Computed values

## ordered Sn₀.₁Si₀.₄Ge₀.₅ [Imm2, no. 44], -1% biaxial strain in the (001) plane
PET-OMAD-S (machine-learned potential) results
strain energy per atom: 1.513 meV per atom
direction-averaged in-plane stress σip (positive for tension): -1.101 GPa

## TaCo3 [R-3m], -1.2% biaxial strain in the (0001) plane
EAM (force field) results
strain energy per atom: 4.445 meV per atom
direction-averaged in-plane stress σip (positive for tension): -4.996 GPa

## ordered Ta₅Ge₁.₅Si₁.₅ [Fmm2, no. 42], -1% uniaxial strain along [100]
PET-OMat-S (machine-learned potential) results
strain energy per atom: 1.625 meV per atom
axial stress under uniaxial loading (tensile positive): -3.163 GPa

## NaLiSn₄As₄ (sodium lithium tin arsenide) [P2/m, no. 10], +1.6% biaxial strain in the (001) plane
PET-OMAD-S (machine-learned potential) results
strain energy per atom: 3.530 meV per atom
direction-averaged in-plane stress σip (positive for tension): 1.420 GPa

## ordered Ge₂.₅Si₀.₅N₄ [F4̄3m, no. 216], -3% biaxial strain in the (001) plane
PET-MAD-S 1.6+D3(BJ) (machine-learned potential) results
strain energy per atom: 27.16 meV per atom
direction-averaged in-plane stress σip (positive for tension): -16.09 GPa

## SrIn₂As₂ (strontium indium arsenide) [P6₃/mmc, no. 194], -1.2% uniaxial strain along [11-20]
DFT-PBEsol results
strain energy per atom: 1.037 meV per atom
axial stress under uniaxial loading (tensile positive): -0.966 GPa

## zinc-blende AlAs [F-43m], -2% biaxial strain in the (001) plane
DFT-PBE results
strain energy per atom: 6.612 meV per atom
direction-averaged in-plane stress σip (positive for tension): -2.274 GPa

## WMoN2 [P3m1], -1.6% biaxial strain in the (0001) plane
PET-OMat-S (machine-learned potential) results
strain energy per atom: 12.85 meV per atom
direction-averaged in-plane stress σip (positive for tension): -12.87 GPa

## Ga₃AsSb₂ [I4̄m2, no. 119], +2.4% uniaxial strain along [001]
DFT-r2SCAN results
strain energy per atom: 3.277 meV per atom
axial stress under uniaxial loading (tensile positive): 1.706 GPa

## Ti5MoN6 [C2/m], -1.2% uniaxial strain along [001]
GFN1-xTB (tight binding) results
strain energy per atom: 0.619 meV per atom
axial stress under uniaxial loading (tensile positive): -1.987 GPa

## ordered Cd₀.₂₅Zn₀.₇₅S [P3m1, no. 156], +3% biaxial strain in the (0001) plane
PET-OMat-S+D3(BJ) (machine-learned potential) results
strain energy per atom: 14.51 meV per atom
direction-averaged in-plane stress σip (positive for tension): 3.577 GPa

## Ruddlesden-Popper distrontium stannate [I4/mmm, no. 139], +1% biaxial strain in the (001) plane
rigid-ion Morse (force field) results
strain energy per atom: 2.071 meV per atom
direction-averaged in-plane stress σip (positive for tension): 2.159 GPa

## intermetallic PdAuPb₄ [I422, no. 97], +2.4% biaxial strain in the (001) plane, other dimensions held
EAM (force field) results
remark: doubtful: it relaxed to a cell whose proportions differ from the given one's by over 8%
strain energy per atom: 9.920 meV per atom
direction-averaged in-plane stress σip (positive for tension): 2.446 GPa

## beta-PbO2 [P42/mnm], +1.6% uniaxial strain along [110]
DFT (LDA) results
strain energy per atom: 2.040 meV per atom
axial stress under uniaxial loading (tensile positive): 3.311 GPa

## L12 FeNi₃ [Pm3̄m, no. 221], +0.5% uniaxial strain along [001]
EAM (force field) results
strain energy per atom: 0.191 meV per atom
axial stress under uniaxial loading (tensile positive): 1.180 GPa

## clausthalite (lead monoselenide), -2% biaxial strain in the (111) plane
GFN1-xTB (tight binding) results
strain energy per atom: 5.381 meV per atom
direction-averaged in-plane stress σip (positive for tension): -1.647 GPa

## cubic LaAlO3 [Pm-3m], -1% uniaxial strain along [001]
PET-OMat-S (machine-learned potential) results
strain energy per atom: 0.925 meV per atom
axial stress under uniaxial loading (tensile positive): -2.683 GPa

## BeTeO₄ [I4̄, no. 82], +5.4% shear strain between [100] and [001]
DFT-PBEsol results
strain energy per atom: 2.335 meV per atom
shear stress τ: 0.952 GPa

## ZrN [P63/mmc], -1.5% biaxial strain in the (0001) plane
PET-MAD-S 1.6 (machine-learned potential) results
strain energy per atom: 9.410 meV per atom
direction-averaged in-plane stress σip (positive for tension): -8.563 GPa

## NaCl-type sodium bromide, -1.2% biaxial strain in the (001) plane
r2SCAN+rVV10 results
strain energy per atom: 1.727 meV per atom
direction-averaged in-plane stress σip (positive for tension): -0.774 GPa

## AgFeO₂ (silver iron oxide) [R3̄m, no. 166], +3% uniaxial strain along [1-100]
PET-OMat-S (machine-learned potential) results
remark: doubtful
strain energy per atom: -8.701 meV per atom
axial stress under uniaxial loading (tensile positive): -0.919 GPa

## NiAs-type AlP [P63/mmc], -0.5% biaxial strain in the (0001) plane
GFN1-xTB (tight binding) results
strain energy per atom: 0.313 meV per atom
direction-averaged in-plane stress σip (positive for tension): -0.624 GPa

## ordered GaTe₀.₅Se₀.₅ [P3m1, no. 156], +0.8% uniaxial strain along [11-20]
MACE-MPA-0+D3(BJ) (machine-learned potential) results
strain energy per atom: 0.337 meV per atom
axial stress under uniaxial loading (tensile positive): 0.500 GPa

## LiNO₃ (lithium nitrate) [R3̄c, no. 167], -0.5% uniaxial strain along [11-20]
PBEsol+D3(BJ) results
strain energy per atom: 0.079 meV per atom
axial stress under uniaxial loading (tensile positive): -0.556 GPa